Computed values

r2SCAN+rVV10 gives Sr4Cu2O7 in P21/c a net magnetization of 0.00 μ_B/atom. r2SCAN meta-GGA gives Li3DyPd8Sn4 in Pm-3m (remark: 4f moments left out) a net magnetization of 0.00 μ_B/atom.